DFT results

When the (100) surface of GaAl2As3 (I-4m2) (8.1 Å film) is calculated with DFT-PBE, the theoretical direct band gap is 1.535 eV.
When hexagonal H4NF (P63mc, no. 186) is calculated with HSEsol, the theoretical direct band gap is 8.205 eV.